Q: What does r²SCAN+rVV10 give for Zr(NMe2)4 adsorbed on bare bixbyite In2O3(111) (coverage 0.56 per nm², intact)?
A: The shortest N-In bond length between adsorbate and surface is 2.29 Å, the shortest Zr-O bond length between adsorbate and surface is 2.22 Å, the largest change in d(Zr–N) from the free to the adsorbed molecule is 0.189 Å, the largest change in d(C–N) from the free to the adsorbed molecule is 0.021 Å and the largest change in d(C–H) from the free to the adsorbed molecule is 0.010 Å.